{"compound": "α-quartz SiO2", "space_group": "P3221", "system": "Sn on Si's site next to Zr on Si's site, charge +1, spin 1/2, about C1 symmetry, nucleus: Zr with 6 O at 1.89 to 2.74 Å, part of the defect, 2.33 Å from the atom with the most spin", "method": "HSE06 hybrid DFT", "remark": "the isotropic part lacks core polarization", "anisotropic component (A∥ − A_iso)/2 of the ⁹¹Zr hyperfine tensor [MHz]": 0.20}
{"compound": "Si(100)-(2×1), with one H on each dimer atom", "system": "etch step (*Si)2(*SiH)Si• + CH3F(g) → (*Si)2(*SiH)SiF + CH3(g) (the dangling bond taking F from CH3F), 1.18 nm² cell", "method": "r2SCAN+rVV10", "remark": "this method missed its lab check on barriers; semilocal DFT tends to lower or remove radicals' barriers", "activation energy Ea with respect to the adsorbed reactant state [eV]": 0.80, "TS energy relative to isolated reactants [eV]": 0.57, "reverse barrier height measured from the adsorbed product state [eV]": 1.72, "ΔE_overall (maximum of later-state minus earlier-state energy, incl. desorption) [eV]": 0.80}
{"compound": "rutile SnO2", "space_group": "P42/mnm", "system": "Co on Sn's site, neutral, 1 unpaired electron, 1e20 defects/cm³", "method": "PBEsol (partly with r2SCAN force constants) + T-matrix and Boltzmann transport", "remark": "the same calculation in r2SCAN missed its lab check; leaves out scattering by the defect's spin or reorientation; sensitive to a small gap between the defect's levels", "average defect scattering rate of 1.5 THz phonons from mass contrast alone [ns⁻¹]": 0.23, "average defect scattering rate of 2 THz phonons from mass contrast alone [ns⁻¹]": 0.82, "average defect scattering rate of 3 THz phonons from mass contrast alone [ns⁻¹]": 6.5, "average defect scattering rate of 4 THz phonons from mass contrast alone [ns⁻¹]": 26, "average defect scattering rate of 6 THz phonons from mass contrast alone [ns⁻¹]": 28, "average defect scattering rate of 8 THz phonons from mass contrast alone [ns⁻¹]": 51}
{"compound": "Ca-substituted wurtzite ZnO (25% cation-site substitution)", "system": "(0001) film at -2% biaxial strain, one quasi-random Zn36Ca12O48 cell", "method": "r2SCAN+rVV10", "mean net Bader charge of Zn [e]": 1.27, "mean net Bader charge of Ca [e]": 1.53, "mean net Bader charge of O [e]": -1.33}